First-principles data

## Sn3Si5 (P-43m), -2.4% uniaxial strain along [111]
MACE-MPA-0 (machine-learned potential) results
lowest optical phonon at the zone centre (negative if imaginary): 78.04 cm⁻¹

## hexagonal close-packed elemental tin
GFN1-xTB (tight binding) results
lowest optical phonon at the zone centre (negative if imaginary): 92.92 cm⁻¹